Calculated properties

* Ca2Rh3Zn (01-12) surface in R-3m: RPBE (remark: on (01−12), next to Ca and Rh) barrier to splitting gaseous N2 in RPBE 1.47 eV, barrier to splitting adsorbed N2 in RPBE 2.37 eV, transition-state energy for splitting N2 in RPBE 1.47 eV, energy of N2's fragments side by side in RPBE 0.93 eV
* BCeRu2 (0 0 1) surface in Pnma: RPBE (remark: on (001), next to B, Ce and Ru) barrier to splitting gaseous N2 in RPBE 1.38 eV, energy of N2's fragments side by side in RPBE -1.43 eV
* Hf3SnN2 in P63/mmc, (0001) surface: RPBE (remark: on the Hf side of (0001), nearest to Hf) barrier to splitting gaseous N2 in RPBE 0.02 eV
* Co5Al6 in P-3m1, (0001) surface: RPBE (remark: on (0001), next to Al and Co) barrier to splitting gaseous N2 in RPBE 1.26 eV, barrier to splitting adsorbed N2 in RPBE 1.82 eV, transition-state energy for splitting N2 in RPBE 1.26 eV, energy of N2's fragments side by side in RPBE 0.33 eV